Computed values

crystal, space group, case, functional, remark, result
Si2H2Cl4, P21/c, on the lattice of Ge2H2Cl4, r2SCAN+rVV10, doubtful, hole conductivity effective mass (directional harmonic mean) 4.431 mₑ
Ge6Si3C, #160, -1.2% biaxial strain parallel to (0001), r²SCAN, -, strain along the (0001) plane normal 0.445 %
TiVMo2N4, #156, -, optPBE-vdW, -, average DOS within approximately ±0.2 eV of the Fermi level 0.487 states/eV per atom
Be6CdHgS8, #216, -, SCAN, -, strong-absorption onset (α = 10 μm⁻¹) 3.786 eV; optical reflectance for 589 nm light 18.67 %; refractive index at a wavelength of 589 nm 2.522; absorption index k at 589 nm 0.000; refractive index at a wavelength of 193 nm 3.540; absorption index k at 193 nm 1.311
ScSF, #129, -, r²SCAN, -, cell volume per atom 14 A^3/atom
Ru3CuCo3, R3m, -, PBEsol+DMFT, -, largest screened d-shell local moment in the paramagnetic phase 0.640 μB; largest instantaneous d-shell moment m_inst 1.625 μB; mass enhancement m*/m 1.662
CrNi3Te4, #160, parallel spin configuration, LDA, -, average DOS within approximately ±0.4 eV of the Fermi level 0.779 states/eV per atom; spin polarisation in the vicinity of the Fermi level -10.29 %; highest spin magnetic moment among all atomic sites 1.181 μB
Cu2Ga4S6IBr, P1, at 1.5 GPa, r²SCAN, doubtful: two programs disagree under PBEsol, hole conductivity effective mass (directional harmonic mean) 1.145 mₑ